Computed values

Ti-doped polar orthorhombic ZrO2 (Pca2₁) with Ti on 6.25% of cation sites, σ = 0, Zr30Ti2O64 SQS (one configuration), monodomain, direction 1 = longest axis, direction 3 = +P defined from the fluorite structure by LDA (remark: not checked against measurements) → piezoelectric tensor element e33 -1.92 C m⁻², piezoelectric tensor element e31 -1.68 C m⁻², piezoelectric tensor element e32 -1.98 C m⁻², piezoelectric tensor element e15 -0.30 C m⁻², piezoelectric tensor element e24 0.81 C m⁻²